Relaxed structures from a DFT study of interstitial H near the interface of SiO2 on Si(001) (model 2)

They can include metastable forms and reference structures, such as a clean host or a free molecule. Learned potentials proposed many of the starting structures, and made any amorphous part.

A periodic cell (H13O168Si334, charge -1), relaxed in HSE06:
515
Lattice="12.1738 12.1738 0 -12.1738 12.1738 0 0.0833 -0.0539 29.9199" pbc="T T T"
H -0.08 8.156 0.072
H -0.08 20.334 0.071
Si -3.128 6.941 0.233
Si -3.129 19.113 0.228
Si -5.145 10.745 0.553
Si 7.027 10.741 0.553
Si 4.106 5.251 0.682
O -4.34 7.923 0.693
O 7.833 7.919 0.691
Si 4.101 17.422 0.686
Si -11.244 12.576 0.836
Si 0.931 12.578 0.841
O -3.577 17.738 0.948
O -3.579 5.568 0.954
Si -2.123 3.006 1.113
O 3.886 6.799 1.087
Si -1.031 7.746 1.116
Si -2.121 15.182 1.115
O 3.877 18.969 1.089
Si -1.033 19.919 1.113
Si 0.011 4.096 1.239
O -10.132 11.424 1.169
O 2.043 11.426 1.171
H -8.647 13.4 1.157
H 3.525 13.396 1.168
Si -7.26 13.928 1.241
Si 4.912 13.925 1.249
Si 0.012 16.271 1.243
Si -1.264 11.637 1.286
Si 10.909 11.634 1.284
O 2.983 9.097 1.907
O 2.984 21.272 1.905
Si -4.865 8.844 1.962
Si 7.309 8.839 1.961
Si -6.023 12.223 2.227
Si 6.151 12.218 2.231
Si 1.127 2.333 2.308
Si -3.442 4.588 2.257
Si 1.127 14.509 2.312
Si -3.442 16.763 2.257
Si 3.541 7.651 2.435
Si -7.434 15.931 2.38
Si 4.738 15.929 2.384
Si 3.539 19.825 2.436
Si -0.131 6.064 2.487
Si -1.183 9.648 2.487
Si -9.662 10.56 2.473
Si 2.512 10.56 2.475
Si -2.253 13.321 2.501
Si 9.921 13.318 2.498
Si -0.132 18.241 2.486
Si -1.186 21.82 2.486
Si -6.589 8.007 3.524
Si 5.585 8.004 3.528
Si -3.147 9.191 3.637
Si 9.026 9.185 3.637
Si -7.82 11.496 3.625
Si 4.354 11.492 3.63
Si -5.439 16.445 3.553
Si 6.735 16.443 3.553
Si 2.956 3.003 3.685
Si 1.791 6.674 3.717
Si -4.246 12.836 3.651
Si 7.931 12.828 3.651
Si 2.955 15.176 3.69
Si 1.789 18.849 3.717
Si -1.906 5.455 3.843
Si 0.634 10.219 3.844
Si -1.907 17.633 3.842
Si 0.633 22.389 3.842
Si -0.528 1.81 3.886
Si -0.529 13.989 3.889
Si -6.046 6.127 4.906
Si 6.127 6.124 4.911
Si -7.238 9.719 5.029
Si 4.937 9.714 5.035
Si -3.687 10.997 5.03
Si 8.489 10.989 5.032
Si -8.496 13.339 4.982
Si 3.675 13.336 4.984
Si 7.307 14.645 4.999
Si -4.868 14.651 5.005
Si 2.39 4.833 5.058
Si -2.541 7.353 5.055
Si 0.044 12.106 5.138
Si 2.386 17.009 5.059
Si -2.543 19.523 5.061
Si 0.046 24.275 5.136
Si -1.204 3.649 5.17
Si 1.221 8.426 5.181
Si -1.207 15.829 5.172
Si 1.216 20.599 5.182
Si 4.289 5.476 6.318
Si 4.288 17.653 6.312
Si -4.323 6.706 6.413
Si -0.678 7.888 6.438
Si -9.074 9.093 6.409
Si 3.102 9.09 6.415
Si -5.475 10.366 6.415
Si 6.704 10.354 6.42
Si -1.843 11.545 6.41
Si 10.336 11.53 6.411
Si -10.281 12.734 6.42
Si 1.889 12.738 6.425
Si -6.69 14.006 6.36
Si 5.489 13.996 6.354
Si -3.066 15.21 6.439
Si 9.109 15.198 6.433
Si -4.323 18.874 6.421
Si -0.679 20.056 6.444
Si 0.616 4.266 6.491
Si 0.613 16.446 6.495
Si -6.081 12.191 7.748
Si 6.094 12.18 7.745
Si -7.291 15.833 7.728
Si 4.885 15.829 7.709
Si 3.677 19.446 7.748
Si 1.251 2.393 7.772
Si -3.674 4.87 7.76
Si -0.032 6.089 7.815
Si 3.682 7.268 7.755
Si -4.901 8.537 7.771
Si 7.276 8.525 7.784
Si -1.243 9.732 7.778
Si -9.694 10.917 7.777
Si 2.478 10.92 7.777
Si -2.439 13.37 7.77
Si 9.737 13.355 7.766
Si 1.242 14.573 7.777
Si -3.677 17.046 7.781
Si -0.037 18.261 7.828
Si -1.241 21.895 7.791
Si -0.59 1.77 9.113
Si 3.065 3.034 9.118
Si -1.857 5.461 9.145
Si 1.83 6.713 9.12
Si -6.713 7.92 9.132
Si 5.464 7.909 9.148
Si -3.072 9.132 9.122
Si 9.107 9.109 9.139
Si 0.61 10.337 9.108
Si -7.887 11.572 9.121
Si 4.29 11.564 9.12
Si 7.924 12.738 9.116
Si -4.257 12.768 9.12
Si -0.599 13.961 9.13
Si 3.073 15.206 9.101
Si -5.488 16.425 9.143
Si 6.689 16.417 9.117
Si 1.83 18.891 9.123
Si 0.619 22.5 9.115
Si -1.858 17.635 9.169
Si -1.228 3.598 10.445
Si 7.295 14.554 10.448
Si 2.457 17.042 10.435
Si 2.445 4.874 10.452
Si -6.071 6.097 10.461
Si 6.101 6.097 10.5
Si -2.455 7.323 10.469
Si 1.216 8.541 10.491
Si -7.304 9.76 10.49
Si 4.86 9.752 10.493
Si 8.515 10.925 10.508
Si -3.647 10.959 10.494
Si 0.015 12.137 10.507
Si -8.509 13.373 10.492
Si 3.664 13.374 10.479
Si -4.887 14.566 10.483
Si -1.242 15.779 10.486
Si -2.45 19.485 10.51
Si 1.223 20.709 10.514
Si 0.014 24.298 10.506
Si 0.598 4.248 11.769
Si 4.264 5.481 11.825
Si -4.263 6.734 11.832
Si -0.644 7.947 11.827
Si -5.478 10.378 11.839
Si 5.491 13.949 11.837
Si 9.122 15.134 11.79
Si 0.627 16.419 11.764
Si 4.284 17.65 11.798
Si -9.127 9.186 11.865
Si 3.027 9.178 11.854
Si 6.682 10.337 11.859
Si -1.814 11.527 11.877
Si 10.361 11.492 11.871
Si -10.322 12.729 11.866
Si 1.86 12.732 11.863
Si -6.701 13.97 11.87
Si -3.077 15.164 11.852
Si -4.259 18.907 11.883
Si -0.629 20.114 11.868
Si 1.238 2.433 13.115
Si -3.67 4.826 13.059
Si -0.071 6.076 13.09
Si 3.68 7.344 13.135
Si 1.264 14.612 13.12
Si 4.928 15.817 13.135
Si -0.001 18.231 13.104
Si 3.71 19.505 13.123
Si -4.814 8.606 13.199
Si 6.017 12.117 13.244
Si -2.45 13.336 13.233
Si 9.706 13.312 13.188
Si -7.255 15.836 13.18
Si -3.721 17.01 13.156
Si 7.293 8.568 13.262
Si -1.198 9.73 13.3
Si -9.739 10.941 13.348
Si 2.428 10.937 13.334
Si -6.133 12.136 13.261
Si -1.208 21.895 13.346
Si 1.77 6.735 14.333
Si -0.586 1.794 14.428
Si -1.908 5.427 14.431
Si -1.817 17.499 14.399
Si 1.845 18.897 14.373
Si 3.068 3.031 14.461
Si -6.639 7.965 14.494
Si -0.532 13.969 14.468
Si 3.122 15.177 14.452
Si 6.746 16.456 14.492
Si 5.488 7.83 14.564
Si -4.306 12.725 14.603
Si 7.842 12.75 14.556
Si -5.514 16.554 14.605
Si -3.037 9.179 14.682
Si 9.049 9.309 14.707
Si 0.594 10.335 14.744
Si -7.898 11.504 14.746
Si 4.269 11.465 14.739
Si 0.613 22.514 14.775
Si 2.414 4.942 15.634
Si 2.629 17.121 15.633
Si -1.254 3.59 15.75
Si -5.8 6.206 15.783
Si -2.768 7.118 15.832
Si 7.385 14.646 15.822
Si -4.784 14.671 15.829
Si -1.112 15.775 15.817
Si 1.135 8.337 15.936
Si 3.679 13.431 15.933
Si -8.507 13.467 15.936
O -2.902 20.336 15.856
Si -0.025 0.154 16
Si -0.001 12.298 16.007
Si 1.329 20.545 15.974
Si 6.255 6.211 16.061
Si 4.845 9.519 16.084
Si -7.247 9.583 16.107
Si -3.666 11.007 16.137
Si 8.427 11.093 16.134
Si -2.265 18.865 16.176
O -4.292 6.655 16.405
Si 0.538 4.462 16.919
Si 4.057 5.983 16.917
Si 0.782 16.596 16.967
Si 4.275 18.183 17
Si -0.702 7.283 17.094
H -3.128 18.107 17.116
Si -2.053 12.466 17.218
Si 10.09 12.479 17.215
Si 5.571 14.148 17.164
Si -6.612 14.186 17.18
Si -2.816 14.798 17.154
Si 9.322 14.781 17.164
Si -0.268 19.361 17.236
Si 3.168 8.194 17.255
Si 1.836 13.009 17.338
Si -10.38 13.108 17.32
Si 3.33 20.394 17.273
Si 6.734 9.944 17.505
Si -5.382 9.987 17.535
O -0.101 5.841 17.566
O 0.438 17.991 17.788
O -6.915 15.513 18.058
O 5.361 15.497 18.05
H 2.224 11.841 18.168
H -10.02 11.982 18.217
O -6.166 13.04 18.237
O 6.03 13.004 18.21
Si 1.44 3.018 18.487
O -0.846 8.078 18.495
Si 1.552 15.08 18.514
O -3.054 3.356 18.637
Si 4.216 4.436 18.639
O -3.039 15.538 18.627
O -0.662 20.192 18.569
Si 4.312 16.552 18.679
O 2.962 8.493 18.867
O 3.049 20.661 18.878
O 2.855 3.625 19.032
O 10.067 10.133 19.039
Si -6.142 11.632 19.005
Si 6.006 11.593 18.984
O 2.968 15.714 19.041
O -2.231 10.175 19.152
Si 7.374 8.406 19.296
Si 10.52 11.65 19.348
O -3.245 20.022 19.306
O -3.327 7.874 19.44
Si -4.875 8.423 19.352
Si -1.666 11.672 19.376
O -5.902 7.156 19.502
O 6.326 7.174 19.53
Si -1.909 8.654 19.535
Si -1.829 20.791 19.479
O -7.623 11.375 19.62
O 4.516 11.402 19.608
O 0.46 2.932 19.777
O -0.101 11.713 19.846
O 0.541 15.078 19.784
O -0.096 23.921 19.833
O 4.868 4.997 20.012
O 4.918 17.115 20.067
O -5.101 11.725 20.247
O 7.036 11.683 20.236
Si -3.247 15.394 20.226
Si 8.907 15.35 20.234
Si 2.944 8.322 20.473
H 7.25 9.241 20.512
O 7.91 14.116 20.502
O -4.251 14.169 20.518
Si 2.964 20.485 20.485
Si 5.405 6.389 20.616
H -5.101 9.244 20.563
O 9.629 12.152 20.606
O -2.514 12.25 20.631
Si 5.406 18.541 20.64
O -9.83 12.189 20.803
O 2.327 12.222 20.807
O -1.858 2.842 20.944
O -1.819 15.087 20.911
O 1.464 20.085 20.937
O -3.915 4.466 20.978
O 4.108 7.303 20.974
O 1.466 7.878 20.962
O -1.163 8.668 20.956
Si -8.504 11.262 20.963
Si 3.646 11.279 20.954
Si 8.12 12.593 20.996
Si -4.035 12.652 21.016
O -3.902 16.676 20.975
O 4.089 19.423 20.998
O -1.187 20.834 20.957
Si -0.273 2.753 21.188
O -8.907 9.724 21.189
O 3.216 9.748 21.165
Si -11.409 12.122 21.161
Si 0.752 12.122 21.172
Si -0.243 14.938 21.177
Si 0.041 7.91 21.722
Si 0.039 20.09 21.706
O 0.206 1.329 21.778
O -0.471 6.386 21.828
O 0.17 13.498 21.778
O -0.441 18.556 21.809
O -5.835 5.991 21.919
O -5.87 18.143 21.911
O -7.618 11.701 22.232
O 4.537 11.699 22.227
O 0.102 3.863 22.281
O 0.638 10.993 22.294
O 0.15 16.04 22.274
Si 7.354 16.949 22.296
Si -4.826 16.957 22.288
O 0.626 23.16 22.274
H 7.953 12.461 22.445
H -4.211 12.51 22.463
O -5.571 15.581 22.74
O 6.584 15.589 22.745
Si -0.159 17.462 22.945
Si -0.175 5.287 22.957
O 0.127 8.641 23.175
O 0.126 20.814 23.164
Si 0.049 22.386 23.547
O -3.919 5.204 23.579
Si 0.053 10.213 23.559
O -3.931 17.392 23.576
O 1.142 5.771 23.733
O -7.186 13.735 23.738
O 4.981 13.734 23.735
O 1.142 17.956 23.742
O -1.459 10.742 23.807
O 10.714 10.742 23.804
Si -7.562 12.174 23.766
Si 4.604 12.172 23.761
O -1.362 5.294 24.036
O -1.367 17.46 24.002
Si -6.056 14.818 24.081
Si 6.111 14.815 24.084
O -9.009 11.921 24.439
O 3.161 11.921 24.442
Si -2.753 4.787 24.627
O -6.449 11.386 24.617
O 5.722 11.387 24.607
Si -2.756 16.967 24.61
O -2.623 3.177 24.763
O -3.961 10.624 24.792
O 8.21 10.625 24.791
O -4.845 14.045 24.844
O 7.33 14.042 24.834
O -2.629 15.356 24.751
O 0.978 22.678 24.847
O 0.976 10.502 24.863
O 3.223 5.226 25.034
O 5.597 6.354 24.96
O -5.848 8.87 24.971
O 6.321 8.874 24.968
Si -2.446 11.096 25.036
Si 9.727 11.092 25.034
O 3.223 17.396 25.04
O 5.598 18.522 24.965
O -6.708 15.918 25.055
O 5.464 15.91 25.067
Si 1.64 5.402 25.206
O -2.521 12.711 25.227
O 9.652 12.707 25.231
Si 1.64 17.576 25.211
Si -5.445 10.383 25.358
Si 6.725 10.387 25.354
Si 4.736 5.095 25.494
Si -9.788 10.986 25.49
Si 2.387 10.987 25.498
Si -3.342 14.092 25.452
Si 8.829 14.086 25.454
Si 4.735 17.264 25.502
O 0.971 3.979 25.639
O 0.968 16.152 25.638
Si -6.14 7.593 25.894
Si 6.036 7.596 25.891
O -8.874 9.715 25.896
O 3.303 9.717 25.901
O -2.994 5.465 26.081
O -2.985 17.645 26.069
O 1.261 6.62 26.208
O -1.862 10.194 26.241
O 1.265 18.791 26.217
O -1.864 22.361 26.238
O -9.274 14.618 26.581
O 2.898 14.628 26.587
O 7.36 7.237 26.741
Si 1.371 2.912 26.795
O -4.82 7.233 26.751
Si 1.368 15.088 26.797
O 0.44 1.563 26.853
O -7.34 7.903 26.928
O 4.84 7.903 26.93
O -10.044 11.761 26.88
O 2.135 11.765 26.887
O 0.44 13.737 26.856
O -5.514 10.543 26.986
O 6.653 10.549 26.983
O -3.396 14.389 27.037
O 8.761 14.381 27.038
O 4.737 5.143 27.11
O 4.738 17.317 27.117
H -8.558 14.818 27.188
H 3.609 14.816 27.204
Si -3.912 6.017 27.294
Si -8.454 8.998 27.292
Si 3.722 8.995 27.294
Si -3.907 18.193 27.282
O -0.161 8.507 27.512
O -0.161 20.68 27.514
Si 1.082 7.431 27.597
Si -1.048 9.88 27.588
Si 1.083 19.607 27.603
Si -1.051 22.052 27.586
Si -11.279 12.404 27.688
Si 0.898 12.406 27.693
O -4.874 16.976 27.765
O 7.298 16.973 27.779
O 2.418 8.293 27.933
O -0.167 11.209 27.873
O 2.416 20.472 27.936
O -0.172 23.383 27.868
O -6.753 15.082 28.097
O 5.416 15.082 28.107
O 1.15 3.696 28.173
O 1.139 15.875 28.172
Si -6.408 16.672 28.155
Si 5.763 16.671 28.165
O -7.755 10.041 28.327
O 4.418 10.038 28.332
O -6.685 12.458 28.288
O 5.483 12.457 28.294
Si -6.345 10.862 28.368
Si 5.826 10.861 28.369
O -3.045 6.583 28.544
O -2.884 12.331 28.532
O 9.286 12.328 28.532
O -3.045 18.755 28.539
Si -3.302 13.893 28.554
Si 8.865 13.889 28.556
O 0.91 6.282 28.742
O -2.17 9.793 28.776
O 0.914 18.46 28.751
O -2.173 21.965 28.773
Si -6.322 13.839 29.056
Si 5.848 13.836 29.064
O -10.904 12.9 29.186
O 1.271 12.904 29.19
Si 1.3 4.797 29.321
O -4.729 13.982 29.298
O 7.441 13.977 29.306
Si 1.298 16.971 29.324
O -2.324 2.653 29.424
O -2.319 14.828 29.427
Si -2.779 11.093 29.608
Si 9.393 11.09 29.608
O -6.7 17.294 29.607
O 5.472 17.295 29.616
O 2.862 4.742 29.792
O 2.863 16.909 29.79
